1. ionization equilibrium Co(OH)2(H2O)4 ⇄ H⁺ + Co(OH)3(H2O)⁻ + 2 H2O in aqueous medium: LC-ωPBE-D3(BJ)/SMD//B3LYP-D4 with no outer waters and a literature proton hydration energy (remark: the same calculation in ωB97M-V/SMD missed its lab check; the method's mean absolute error on like measurements is 4.1 log units) pKa at 25 °C 7.7
2. aqueous acid–base equilibrium [TaF2(OH)3(H2O)] ⇌ H⁺ + [TaF2(OH)4]⁻: PBE0-D3(BJ)/SMD//B3LYP-D4 with 12 explicit outer waters (remark: the same calculation in ωB97M-V/SMD missed its lab check; the method's mean absolute error on like measurements is 2.2 log units) pKa at 25 °C 4.3
3. [Co(H2PO4)(H2O)5]⁺(aq) = [Co(HPO4)(H2O)5](aq) + H⁺(aq), ligand, in any protonation state: phosphate: r2SCAN-D4/SMD//B3LYP-D4 with no outer waters and a literature proton hydration energy (remark: the same calculation in ωB97M-V/SMD missed its lab check; the method's mean absolute error on like measurements is 4.0 log units; a structure keeps a stray imaginary mode) pKa at 25 °C 3.8
4. the aqueous equilibrium [In(HSO4)(H2O)5]²⁺ ⇌ [In(SO4)(H2O)5]⁺ + H⁺, ligand, in any protonation state: sulfate: ωB97M-V/C-PCM//B3LYP-D4 with no outer waters and a literature proton hydration energy (remark: the same calculation in ωB97M-V/SMD missed its lab check) pKa at 25 °C -11.2
5. aqueous acid–base equilibrium [WO2F(OH)(H2O)2] ⇌ H⁺ + [WO2F(OH)2(H2O)]⁻: r2SCAN-D4/SMD//B3LYP-D4 with 12 explicit outer waters (remark: the same calculation in ωB97M-V/SMD missed its lab check; the method's mean absolute error on like measurements is 2.6 log units) pKa at 25 °C -1.2
6. the aqueous equilibrium [WOF5]⁻ + H2O ⇌ [WOF5(OH)]²⁻ + H⁺: PBE0-D3(BJ)/SMD//B3LYP-D4 with 12 explicit outer waters (remark: the same calculation in ωB97M-V/SMD missed its lab check; the method's mean absolute error on like measurements is 2.2 log units) pKa at 25 °C 9.7
7. the aqueous equilibrium [Co(CH2N5)(H2O)5]⁺ ⇌ [Co(CH2N5)(OH)(H2O)3] + H2O + H⁺, ligand, in any protonation state: 5-aminotetrazolate: r2SCAN-D4/SMD//B3LYP-D4 with no outer waters and a literature proton hydration energy (remark: the same calculation in ωB97M-V/SMD missed its lab check; the method's mean absolute error on like measurements is 4.0 log units) pKa at 25 °C 9.1
8. [Rh(OH)2(H2O)4]⁺(aq) = [Rh(OH)3(H2O)3](aq) + H⁺(aq): LC-ωPBE-D3(BJ)/SMD//B3LYP-D4 with no outer waters and a literature proton hydration energy (remark: the same calculation in ωB97M-V/SMD missed its lab check; the method's mean absolute error on like measurements is 4.1 log units) pKa at 25 °C 7.6
9. [Co(C3H4N2)(H2O)5]²⁺(aq) ⇌ [Co(C3H4N2)(OH)(H2O)4]⁺(aq) + H⁺(aq), ligand, in any protonation state: imidazole: ωB97M-V/SMD//B3LYP-D4 with no outer waters and a literature proton hydration energy (remark: this method missed its lab check; the method's mean absolute error on like measurements is 4.1 log units) pKa at 25 °C 9.4, standard Gibbs energy of reaction at 25 °C 53.7 kJ/mol
10. aqueous acid–base equilibrium [MoF(OH)3(H2O)2] ⇌ H⁺ + [MoF(OH)4(H2O)]⁻: LC-ωPBE-D3(BJ)/SMD//B3LYP-D4 with no outer waters and a literature proton hydration energy (remark: the same calculation in ωB97M-V/SMD missed its lab check; the method's mean absolute error on like measurements is 4.1 log units) pKa at 25 °C 8.6
11. [IrCl(H2O)5]²⁺(aq) ⇌ [IrCl(OH)(H2O)4]⁺(aq) + H⁺(aq): ωB97M-V/C-PCM//B3LYP-D4 with no outer waters and a literature proton hydration energy (remark: the same calculation in ωB97M-V/SMD missed its lab check; a structure keeps a stray imaginary mode) pKa at 25 °C -5.5
12. [CoCl(H2O)5]²⁺(aq) ⇌ [CoCl(OH)(H2O)4]⁺(aq) + H⁺(aq): PBE0-D3(BJ)/SMD//B3LYP-D4 with 12 explicit outer waters (remark: the same calculation in ωB97M-V/SMD missed its lab check; the method's mean absolute error on like measurements is 2.2 log units; a species may have a lower form) pKa at 25 °C 2.2
13. the aqueous equilibrium [Zn(C3H3O4)(H2O)5]⁺ ⇌ [Zn(C3H2O4)(H2O)4] + H2O + H⁺, ligand, in any protonation state: malonate: ωB97M-V/C-PCM//B3LYP-D4 with no outer waters and a literature proton hydration energy (remark: the same calculation in ωB97M-V/SMD missed its lab check) pKa at 25 °C 1.2
14. the aqueous equilibrium [Ti(OH)(H2O)5]³⁺ ⇌ [TiO(H2O)5]²⁺ + H⁺: PBE0-D3(BJ)/SMD//B3LYP-D4 with no outer waters and a literature proton hydration energy (remark: the same calculation in ωB97M-V/SMD missed its lab check; the method's mean absolute error on like measurements is 4.1 log units) pKa at 25 °C -15.2
15. aqueous acid–base equilibrium [MoCl(OH)3(H2O)2] ⇌ H⁺ + [MoCl(OH)4(H2O)]⁻: r2SCAN-D4/SMD//B3LYP-D4 with no outer waters and a literature proton hydration energy (remark: the same calculation in ωB97M-V/SMD missed its lab check; the method's mean absolute error on like measurements is 4.0 log units) pKa at 25 °C 6.7
16. the aqueous equilibrium C6H8N3O2⁻ ⇌ C6H7N3O2²⁻ + H⁺, ligand, in any protonation state: L-histidinate: PBE0-D3(BJ)/SMD//B3LYP-D4 with no outer waters and a literature proton hydration energy (remark: the same calculation in ωB97M-V/SMD missed its lab check; the method's mean absolute error on like measurements is 3.8 log units) pKa at 25 °C 20.0
17. the aqueous equilibrium [Sc(OH)2(H2O)4]⁺ ⇌ [Sc(OH)3(H2O)3] + H⁺: r2SCAN-D4/SMD//B3LYP-D4 with no outer waters and a literature proton hydration energy (remark: the same calculation in ωB97M-V/SMD missed its lab check; the method's mean absolute error on like measurements is 4.0 log units; a structure keeps a stray imaginary mode) pKa at 25 °C 7.6